First-principles data

AlBN2 (P3m1, No. 156), lead replacing aluminum, sublattice concentration 1/9; PBE; total spin magnetic moment of the cell: 1 Bohr magnetons; maximum local spin moment: 0.258 Bohr magnetons
ordered KMgSb0.25As0.75 (I4mm, No. 107); PBEsol (remark: doubtful); static k value: 12.5
Bi2InSbTe6, neutral bismuth vacancy (site 2 of 2) in a sheet, vs. pure elements, 20 atoms/cell; SevenNet-0 (machine-learned potential); energy of formation: 1.45 eV
LiC6 (P6/mmm), neutral O interstitial, 42-atom cell; PBE (remark: doubtful); electronic DOS in a window of about ±0.4 eV centered on the Fermi energy: 0.144 states/eV per atom
α-Ti (P63/mmc), (0001) surface, 7.0 Å film; PBE; surface energy σ: 2.00 J/m² [observed: Ti (P63/mmc): mean surface energy = 1.7 J/m²]
Mg3MnNi2 (Fd-3m, No. 227); PBEsol; unit-cell parameter a: 11.33 Å [observed: a = 11.56 Å (Ti2Ni type, powder, X-ray and neutron diffraction)]
Sc3CuAu2Si3 (Amm2); PBEsol; mean Au–neighbor distance (12 nearest neighbors): 2.861 Å
ordered Al0.75In0.25Sb (P-43m, No. 215); PBE; cell volume per atom: 31.7 Å³/atom
vacancy-ordered double perovskite cesium platinum iodide; PBE; conduction-band effective mass: 0.48 m0
Ba2TiSnO6 (P4mm, No. 99); MACE-MPA-0 (machine-learned potential); mixing enthalpy with respect to R3m BaTiO3 and R3m BaSnO3: 2.799 meV/atom
corundum V2O3 (R-3c), (0001) surface, 4.7 Å film; PBEsol; workfunction: 3.23 eV [observed: V2O3 (R-3c): work function = 4.9 eV (photoemission spectroscopy)]
ordered W0.125Mo0.875N (Pmm2, No. 25), neutral molybdenum vacancy (site 1 of 5), 32-site supercell; r2SCAN; average outward relaxation of the first-neighbor shell around the defect: 0.041 Å; max. displacement of host atoms: 0.192 Å
LuTiSi (P4/nmm); r2SCAN; electronic DOS in a window of about ±0.4 eV centered on the Fermi energy: 0.800 states/eV per atom
ZrTiSi2 (Pmn21), (100) surface, 7.4 Å film; PBE (remark: doubtful: it includes the strain energy of another functional's geometry); surface energy σ: 1.83 J/m²
TiCoCu2 (110) surface (Pmmm, No. 47), 4.3-Å-thick slab; PBE (remark: doubtful); magnetic moment: 0.05 μB per atom
α-Sr3P2O8 (R-3m), F substituting for O (2-fold site), 12.5% F; rVV10; total spin magnetic moment of the cell: 1 Bohr magnetons; maximum local spin moment: 0.276 Bohr magnetons